compound & system & method & remark & desorption energy of the gaseous product [eV] \\
\hline
hydroxylated hexagonal La2O3(0001), with 10.0 OH per nm² & etch step *La + *OH + HCl(g) → *La-Cl + H2O(g) (HCl turning OH into H2O), 1.20 nm² slab model & HSE06-D3(BJ)//r²SCAN+rVV10 & not checked against measurements; includes a rearrangement after desorption; the surface has many forms, and lower ones may exist; the surface is metastable, as it has a lower form & 0.28 \\
chlorine-covered α-cristobalite SiO$_2$(101) at 4.9 Cl atoms/nm² & etch step (*O)3SiCl + HF(g) + NH3(g) → (*O)2SiClF + *OH + NH3(g) (HF breaking the Si-O back bond, with NH3 as the proton's relay), 1.63 nm² slab model & r²SCAN+rVV10 & not checked against measurements; a better way to the gas may need less & 0.69 \\
H-terminated Ge(111) (one H per surface Ge atom) & etch step (*Ge)3GeH + Br(g) → (*Ge)3Ge• + HBr(g) (Br• taking H), 1.25 nm² slab model & HSE06-D3(BJ)//r²SCAN+rVV10 with a CCSD(T) cluster correction & not checked against measurements & 0.15 \\
β-Si$_3$N$_4$(0001) at 6.0 Si-H/nm² plus 6.0 NH/nm² & etch step (*N)2(*NH)SiH + HF(g) + HF(g) → (*N)(*NH)SiHF + *NH + HF(g) (HF breaking the Si-N back bond (to *N), with a second HF as the proton's relay), 1.50 nm² slab model & RPBE//r²SCAN+rVV10 & not checked against measurements; a better way to the gas may need less & 0.18 \\
AlN(10-10), with one NH2 on each top Al and one H on each top N & etch step *Al + *NH2 + HCl(g) → *Al-Cl + NH3(g) (HCl turning NH2 into NH3; once the site has reacted with 1 HCl), 0.93 nm² cell & rev-vdW-DF2//r²SCAN+rVV10 & not checked against measurements; a better way to the gas may need less; includes a rearrangement after desorption; includes the relief of any strain from the step before & -1.93 \\
bare (110) facet of GaP & etch step *Ga + *PH2 + HCl(g) → *Ga-Cl + PH3(g) (HCl turning PH2 into PH3; once the site has reacted with 2 HCl), A = 1.25 nm² per surface cell & HSE06-D3(BJ)//r²SCAN+rVV10 & not checked against measurements; a better way to the gas may need less & 1.20 \\
bare monoclinic WO3(001) & etch step *W + *OH + HF(g) → *W-F + H2O(g) (HF turning OH into H2O; once the site has reacted with 1 HF), 1.08 nm² cell & HSE06-D3(BJ)//r²SCAN+rVV10 & not checked against measurements; a better way to the gas may need less & 2.02 \\